Computed values

When Ag2BeSnTe4 (I-4) is calculated with r²SCAN+rVV10, the density ρ is 5.95 g/cc, the signed distance to the hull of all other phases (positive above) is 23 meV atom⁻¹ and the crystal binding energy relative to isolated atoms is 3.18 eV per atom.

When Cu2HgSnTe2S2 (C2) is calculated with r²SCAN+rVV10, the formation energy per atom is -0.26 eV per atom.

When KCu2TaSe4 (Ama2) is calculated with r2SCAN, the effective static dielectric constant seen by a point charge is 11.8.

When SrLaMnNbO6 (Pc) is calculated with HSE06, the cell volume per atom is 13.2 Å³ per atom.

We ran r²SCAN+U on CuTi2O5 (C2/c) and found that its formation energy per atom is -2.62 eV per atom.

When Sr7CoRh8Te8O48 (P1) is calculated with HSE06, the formation energy per atom is -1.42 eV per atom.

We ran r2SCAN on MgAg15 (P4/mmm) (no spin) and found that its density ρ is 9.83 g/cc, its crystal binding energy relative to isolated atoms is 2.83 eV per atom and its density of states at the Fermi energy is 0.262 per eV per atom.

When a neutral Si vacancy in Sr3SiO5 (P4/ncc) is calculated with r2SCAN, the vacancy-induced change in total magnetic moment is 0.00 μB.

When the (110) surface of ZrZn2Sn (P4/mmm) is calculated with r2SCAN, the E_vac − EF is 3.98 eV.

When LuGa(BO3)2 (R-3) is calculated with HSE06, the calculated direct band gap is 7.03 eV, the calculated Eg (with SOC) is 6.83 eV, the density ρ is 6.07 g/cc and the signed distance to the hull of all other phases (positive above) is 7 meV atom⁻¹.

We ran HSE06 on InAsTe3 (Cmc2_1) and found that its Eg (HSE06, freestanding monolayer) is 0.93 eV.

We ran r2SCAN on Bi15InV16O64 (I-4m2) and found that its cell volume per atom is 14.2 Å³ per atom.

We ran HSE06 on CsSnS3 (P-1) and found that its calculated direct band gap is 2.86 eV and its calculated Eg (with SOC) is 2.72 eV. In experiments on CsSnS3 (P-1), the band gap is 2.44 eV (triclinic).

When a (110) slab of Co2Be (I4/mmm) is calculated with r2SCAN, the surface formation energy is 2.57 J m⁻².

We ran r2SCAN on LaZn2Al2 (I4/mmm) and found that its spin polarization P of the electric current (P < 0 for minority spin) is 0.00 %, its smallest principal plasma frequency is 3.78 eV, its maximum plasma frequency over all directions is 5.17 eV, its resistivity–mean free path product is 17.6 10⁻¹⁶ Ω m², its best-axis resistivity scaling figure of merit ρ0 × λ is 15.8 10⁻¹⁶ Ω m² and its ρλ figure of merit along the least favorable axis is 22.7 10⁻¹⁶ Ω m².

When FeAl2B2 (P4/mbm) is calculated with r2SCAN, the surface energy γ of the lowest-energy face in its most stable termination is 1.55 J m⁻² and the work function ϕ of the energetically favoured termination of the easiest-to-form crystal face is 4.33 eV.

We ran LDA on a (221) slab of V2C (Pbcn) and found that its surface formation energy is 3.64 J m⁻².

When Pb3Ti2O7 (I4/mmm) is calculated with HSE06, the calculated Eg is 2.65 eV.

When a (110) slab of Ca7Ce8Re8AgH48 (F-43m) is calculated with r2SCAN (remark: perhaps lowered by a distortion), the surface formation energy is 0.91 J m⁻².

When MnPd5Si (P4/mmm) is calculated with r2SCAN (remark: the magnetic order is undecided), the magnetic moment is 0.61 μB per atom.

We ran DD-r²SCANH with spin-orbit coupling on ilmenite-type TlSbO3 (R-3) and found that its calculated Eg is 4.02 eV.

When Zr2CN (R-3m) is calculated with r²SCAN+rVV10, the density ρ is 6.92 g/cc, the signed distance to the hull of all other phases (positive above) is 8 meV atom⁻¹, the crystal binding energy relative to isolated atoms is 7.70 eV per atom and the density of states at the Fermi energy is 0.24 per eV per atom.

We ran r2SCAN on TiV3 (Fm-3m) and found that its magnetic moment is 0.22 μB per atom.

When Sr2LaFe3O9 (P-3m1) is calculated with r2SCAN, the magnetic moment is 0.00 μB per atom.